Simulation summary

Q: What does LC-ωPBE-D3(BJ)/SMD//B3LYP-D4 give for the aqueous cleavage of the Si-N bond of Si(OH)3-NHSiH3 (a cluster model of silicon nitride) by OH⁻ (6 further explicit waters, etchant at 1 mol/L, associative path) (remark: this method missed its lab check; ωB97M-V's Si-N barriers are far below those from measured etch rates)?
A: The overall free-energy barrier ΔG‡ (25 °C, largest climb from the reactants or any earlier minimum) is 62.5 kJ/mol and the log10 of the reaction rate per bond in 1/s from the Eyring equation at 25 °C with 1 M etchant is 1.8.

Task: estimate the DLPNO-CCSD(T)/CBS//B3LYP-D4 plus ωB97M-V/SMD solvation result for the reaction of HF with SiF₃–OSi(OH)₃ (model compound for SiO₂) that cleaves the Si–O linkage in aqueous solution (2 extra explicit H2O, [etchant] = 1 M, associative pathway) (remark: this method missed its lab check).
Answer: overall free-energy barrier ΔG‡ (25 °C, largest climb from the reactants or any earlier minimum) 51.7 kJ/mol and log10 of the reaction rate per bond in 1/s from the Eyring equation at 25 °C with 1 M etchant 3.7

Q: What does LC-ωPBE-D3(BJ)/SMD//B3LYP-D4 give for aqueous Si–Si hydrolysis of the silicon model cluster SiH(SiH₃)₂–SiH₃ (no further explicit waters, etchant at 1 mol/L, direct path with no adduct) (remark: this method missed its lab check)?
A: The overall free-energy barrier ΔG‡ (25 °C, largest climb from the reactants or any earlier minimum) is 196.9 kJ/mol and the decadic logarithm of the Eyring–Polanyi rate per bond in s⁻¹ at 25 °C in neat water is -21.7.

Task: estimate the ωB97M-V/C-PCM//B3LYP-D4 result for the oxidation of the Si-Si bond in the silicon cluster model Si(SiH₃)F₂-SiH₃ by H₂O₂ in aqueous solution (extra explicit H2O: 6, etchant: 1 mol/L, reaction type: multistep oxidation) (remark: this method missed its lab check).
Answer: overall free-energy barrier ΔG‡ (25 °C, largest climb from the reactants or any earlier minimum) 73.6 kJ/mol and log10 of the reaction rate per bond in 1/s from the Eyring equation at 25 °C with 1 M etchant -0.1

Q: What does PBE0-D3(BJ)/SMD//B3LYP-D4 give for the oxidation of the Si-Si bond in the silicon cluster model Si(SiH₃)(OH)₂-SiH₃ by H₂O₂ in aqueous solution (microsolvated with 1 extra H2O, 1 mol·L⁻¹ etchant, oxidation in several steps) (remark: this method missed its lab check)?
A: The overall free-energy barrier ΔG‡ (25 °C, largest climb from the reactants or any earlier minimum) is 106.3 kJ/mol and the log10 of the reaction rate per bond in 1/s from the Eyring equation at 25 °C with 1 M etchant is -5.8.

Task: estimate the ωB97M-V/SMD//B3LYP-D4 result for the aqueous cleavage of the Si-H bond of SiF3-H by water (helped by H3PO4) (3 further explicit waters, etchant at 1 mol/L, associative path) (remark: this method missed its lab check).
Answer: overall free-energy barrier ΔG‡ (25 °C, largest climb from the reactants or any earlier minimum) 72.8 kJ/mol, log10 of the reaction rate per bond in 1/s from the Eyring equation at 25 °C with 1 M etchant 0.0 and common logarithm of the per-bond second-order rate constant k2 in L mol⁻¹ s⁻¹ (Eyring theory, 25 °C, infinite dilution) 0.0

Q: What does ωB97M-V/C-PCM//B3LYP-D4 give for the HF-induced splitting of the Si–N bond in a water-solvated silicon nitride cluster (SiF₃-N(SiH₃)₂) (4 extra explicit H2O, [etchant] = 1 M, associative pathway) (remark: this method missed its lab check; rough, as its top isn't a saddle; ωB97M-V's Si-N barriers are far below those from measured etch rates)?
A: The overall free-energy barrier ΔG‡ (25 °C, largest climb from the reactants or any earlier minimum) is 42.5 kJ/mol and the log10 of the reaction rate per bond in 1/s from the Eyring equation at 25 °C with 1 M etchant is 5.3.

Q: What does LC-ωPBE-D3(BJ)/SMD//B3LYP-D4 give for the aqueous cleavage of the Si-N bond of SiCl(OH)2-NHSiH3 (a cluster model of nitride with leftover Cl) by F⁻ with NH4⁺ (explicit solvation by 3 extra waters, 1 molar etchant in preassociated form, associative channel) (remark: this method missed its lab check; ωB97M-V's Si-N barriers are far below those from measured etch rates)?
A: The overall free-energy barrier ΔG‡ (25 °C, largest climb from the reactants or any earlier minimum) is 58.5 kJ/mol and the per-bond log10 TST rate (rate in s⁻¹) for 1 M preassociated etchant at T = 25 °C is 2.5.

Q: What does LC-ωPBE-D3(BJ)/SMD//B3LYP-D4 give for the aqueous cleavage of the Ga-O bond of Ga(OH)2(H2O)-OSn(OH)3 (a cluster model of an oxide of In, Ga, Zn or Sn, such as IGZO or ITO) by HF with H3O⁺ (3 further explicit waters, etchant at 1 mol/L, its parts already together, a path on which the metal first binds the new group) (remark: this method missed its lab check; the metal has fewer neighbors than in many solids, so may react far more easily than its film; the metal may hold too few waters; ωB97M-V's barriers on metals are below measured ones; forms with a further bridge, which can be much lower, were left out)?
A: The overall free-energy barrier ΔG‡ (25 °C, largest climb from the reactants or any earlier minimum) is 49.9 kJ/mol and the per-bond log10 TST rate (rate in s⁻¹) for 1 M preassociated etchant at T = 25 °C is 4.0.

Q: What does PBE0-D3(BJ)/SMD//B3LYP-D4 give for Ge-H bond breaking of Ge(SiH₃)₃-H, modeling SiGe, through acid hydrolysis with H₃O⁺ in aqueous medium (microsolvated by 3 additional H2O, c(etchant) = 1 mol/L, direct path without an adduct) (remark: this method missed its lab check; ωB97M-V's barriers for Ge and SiGe are far above those from measured etch rates)?
A: The overall free-energy barrier ΔG‡ (25 °C, largest climb from the reactants or any earlier minimum) is 149.3 kJ/mol and the log10 of the reaction rate per bond in 1/s from the Eyring equation at 25 °C with 1 M etchant is -13.4.

Task: estimate the PBE0-D3(BJ)/SMD//B3LYP-D4 result for the In–O bond-breaking reaction between HF₂⁻ and In(OH)₂(H₂O)-OSi(OH)₃ (indium silicate in the cluster approximation) under aqueous conditions (1 M etchant, 3 more waters treated explicitly, bond from the metal to the incoming group forms first) (remark: this method missed its lab check; the metal has fewer neighbors than in many solids, so may react far more easily than its film; the metal may hold too few waters; ωB97M-V's barriers on metals are below measured ones; forms with a further bridge, which can be much lower, were left out).
Answer: overall free-energy barrier ΔG‡ (25 °C, largest climb from the reactants or any earlier minimum) 36.3 kJ/mol and log10 of the reaction rate per bond in 1/s from the Eyring equation at 25 °C with 1 M etchant 6.4

Q: What does r²SCAN-D4/SMD//B3LYP-D4 give for the aqueous cleavage of the Si-O bond of Si(OH)2F-OSi(OH)3 (a cluster model of SiO2) by water (4 further explicit waters, in pure water, an alternative to the lowest path found, associative path) (remark: this method missed its lab check)?
A: The overall free-energy barrier ΔG‡ (25 °C, largest climb from the reactants or any earlier minimum) is 49.5 kJ/mol.

Task: estimate the PBE0-D3(BJ)/SMD//B3LYP-D4 result for the aqueous cleavage of the Si-O bond of Si-OH at a corner of the cage Si4O6, whose other corners bear H (a cluster model of SiO2) by OH⁻ (3 further explicit waters, etchant at 1 mol/L, an alternative to the lowest path found, associative path) (remark: this method missed its lab check).
Answer: overall free-energy barrier ΔG‡ (25 °C, largest climb from the reactants or any earlier minimum) 64.3 kJ/mol

Task: estimate the r²SCAN-D4/SMD//B3LYP-D4 result for cleavage of Hf-O in Hf(OH)₃-OTi(OH)₃ (cluster model for doped/mixed HfO₂) by HCl, in water (route starting with metal binding of the new group, in 1 M pre-associated etchant with 3 extra explicit solvent waters) (remark: this method missed its lab check; the metal has fewer neighbors than in many solids, so may react far more easily than its film; the metal may hold too few waters; ωB97M-V's barriers on metals are below measured ones; forms with a further bridge, which can be much lower, were left out).
Answer: overall free-energy barrier ΔG‡ (25 °C, largest climb from the reactants or any earlier minimum) 64.8 kJ/mol and per-bond log10 TST rate (rate in s⁻¹) for 1 M preassociated etchant at T = 25 °C 1.4

Q: What does PBE0-D3(BJ)/SMD//B3LYP-D4 give for the aqueous cleavage of the Si-O bond of Si(OH)2F-OH by H3PO4 with H3O⁺ (3 further explicit waters, etchant at 1 mol/L, its parts already together, associative path) (remark: this method missed its lab check)?
A: The overall free-energy barrier ΔG‡ (25 °C, largest climb from the reactants or any earlier minimum) is 48.7 kJ/mol and the per-bond log10 TST rate (rate in s⁻¹) for 1 M preassociated etchant at T = 25 °C is 4.3.

Q: What does LC-ωPBE-D3(BJ)/SMD//B3LYP-D4 give for the wet-etch step in which HF and H₃O⁺ in water jointly break the Ti-O bond of the TiO₂ cluster model Ti(OH)F₂-OTi(OH)₃ (route starting with metal binding of the new group, in 1 M pre-associated etchant with 3 extra explicit solvent waters) (remark: this method missed its lab check; the metal has fewer neighbors than in many solids, so may react far more easily than its film; the metal may hold too few waters; ωB97M-V's barriers on metals are below measured ones; forms with a further bridge, which can be much lower, were left out)?
A: The overall free-energy barrier ΔG‡ (25 °C, largest climb from the reactants or any earlier minimum) is 55.1 kJ/mol and the per-bond log10 TST rate (rate in s⁻¹) for 1 M preassociated etchant at T = 25 °C is 3.1.